formula & method & remark & reaction energy with each species adsorbed separately [eV] \\
\hline
decomposition of surface-bound BH$_{3}$ to surface-bound BH$_{2}$ and hydrogen adatom on Co(0001) & optB88-vdW//rev-vdW-DF2 & not checked against measurements & 0.06 \\
RuCl(ads) + H(ads) → Ru(ads) + HCl(ads) on Al-terminated RuAl(100) & r2SCAN+rVV10//rev-vdW-DF2 & this method puts whole depositions too far uphill & 1.86 \\